First-principles data

Formula & Case & Theory & Remark & Reaction energy of ligand uptake [eV] \\
\hline
β-ZrF$_4$ (100) surface & reaction Zr* + NMe3(g) → Zr(NMe3)* at a top Zr atom (originally bonded to 6 F), 1.54 nm² surface cell & RPBE//r2SCAN+rVV10 & not checked against measurements & -0.48 \\
five-coordinate site of α-AlF$_3$(01$\bar{1}$2) & reaction Al* + F* + H2O(g) → Al(OH)* + HF(g) at a top Al atom (originally bonded to 5 F), 1.92 nm² surface cell & ωB97M-V//r2SCAN+rVV10 & not checked against measurements & 0.05 \\
m-ZrO$_2$($\bar{1}$11), clean surface & reaction Zr(CH3COO)2* + CH3COOH(g) → Zr(CH3COO)3* + H* (on O) at a top Zr atom (originally bonded to 6 O), 1.33 nm² surface cell & r2SCAN+rVV10 & not checked against measurements; a state may be metastable & -1.95 \\
HfF$_4$(100) with a single HfF$_4$ unit added & reaction Hf(OCH3)3* + F* + Si(CH3)3(OCH3)(g) → Hf(OCH3)4* + SiF(CH3)3(g) at the added Hf atom (originally bonded to 6 F), 1.52 nm² surface cell & ωB97M-V//r2SCAN+rVV10 & not checked against measurements & -0.24 \\
FeF$_3$(01$\bar{1}$2), fivefold site & reaction FeCl2* + F* + SiCl4(g) → FeCl3* + SiFCl3(g) at a top Fe atom (originally bonded to 5 F), 1.33 nm² surface cell & HSE06-D3(BJ)//r2SCAN+rVV10 & not checked against measurements; a state may be metastable & 0.27 \\
pristine NiO(100) surface & reaction NiCl2* + CO(g) → NiCl2(CO)* at a top Ni atom (originally bonded to 5 O), 1.38 nm² surface cell & HSE06-D3(BJ)//r2SCAN+rVV10 & not checked against measurements; a state may be metastable & 0.20 \\
bare (01$\bar{1}$2) surface of α-Fe$_2$O$_3$ & reaction Fe(hfac)* + Hhfac(g) → Fe(hfac)2* + H* (on O) at a top Fe atom (originally bonded to 5 O), 1.35 nm² surface cell & rev-vdW-DF2//r2SCAN+rVV10 & not checked against measurements; a state may be metastable; crowded by its periodic images & -0.51 \\
fluorinated α-Al$_2$O$_3$(0001) with 10.2×10¹⁴ F/cm² & reaction Al* + THF(g) → Al(THF)* at a top Al atom (originally bonded to 3 F and 3 O), 1.37 nm² supercell with the surface rebuilt & ωB97M-V//r2SCAN+rVV10 & not checked against measurements; the surface has many rebuilt forms, and lower ones may exist & -2.33 \\
AlN(0001), with three F for every four top Al atoms & reaction Al(OCH3)* + F* + CH3OH(g) → Al(OCH3)2* + HF(g) at a top Al atom (originally bonded to 3 N and 3 F), 1.33 nm² cell & RPBE//r2SCAN+rVV10 & not checked against measurements; a state may be metastable; the polar slab has an unscreened field & 0.34 \\
CaF$_2$(111) & reaction Ca* + TMEDA(g) → Ca(TMEDA)* (TMEDA = tetramethylethylenediamine) at a top Ca atom (originally bonded to 7 F), 1.52 nm² surface cell & HSE06-D3(BJ)//r2SCAN+rVV10 & not checked against measurements & -1.07 \\
SnF$_4$(001) & reaction Sn(HCOO)3* + F* + HCOOH(g) → Sn(HCOO)4* + HF(g) at a top Sn atom (originally bonded to 6 F), 1.65 nm² surface cell & RPBE//r2SCAN+rVV10 & not checked against measurements; a state may be metastable & 0.08 \\
GaF3(01-12) at its fivefold site & reaction Ga* + F* + Htfac(g) → Ga(tfac)* + HF(g) (tfac = trifluoroacetylacetonate) at a top Ga atom (originally bonded to 5 F), 2.01 nm² cell & ωB97M-V//r2SCAN+rVV10 & not checked against measurements & -1.26 \\
YF$_3$(010) with a single YF$_3$ unit added & reaction Y* + F* + SiCl4(g) → YCl* + SiFCl3(g) at the added Y atom (originally bonded to 6 F), 1.66 nm² surface cell & ωB97M-V//r2SCAN+rVV10 & not checked against measurements & -0.50 \\
clean rutile SnO$_2$(110) surface & reaction Sn(tfac)3* + Htfac(g) → Sn(tfac)4* + H* (on O) (tfac = trifluoroacetylacetonate) at a top Sn atom (originally bonded to 5 O), 1.29 nm² surface cell & r2SCAN+rVV10 & not checked against measurements; a state may be metastable; crowded by its periodic images; sensitive to the slab's thickness & -1.02 \\
surface-fluorinated monoclinic HfO$_2$($\bar{1}$11) (F coverage: 18.3 atoms/nm²) & reaction Hf* + en(g) → Hf(en)* (en = ethylenediamine) at a top Hf atom (originally bonded to 6 F; already out on the surface, 6.3 Å from its lattice site), 1.31 nm² supercell with the surface rebuilt & r2SCAN+rVV10 & not checked against measurements; includes a rearrangement of the surface; the surface has many rebuilt forms, and lower ones may exist; the surface is metastable, as it has a lower form & -3.13 \\
CdF$_2$(111) & reaction Cd* + F* + Hacac(g) → Cd(acac)* + HF(g) at a top Cd atom (originally bonded to 7 F), 1.50 nm² surface cell & ωB97M-V//r2SCAN+rVV10 & not checked against measurements & -0.07 \\
β-PbF$_2$ (111) surface & reaction Pb(CH3)* + F* + Al(CH3)3(g) → Pb(CH3)2* + AlF(CH3)2(g) at a top Pb atom (originally bonded to 7 F), 1.35 nm² surface cell & RPBE//r2SCAN+rVV10 & not checked against measurements; may include a rearrangement of the surface & -1.49 \\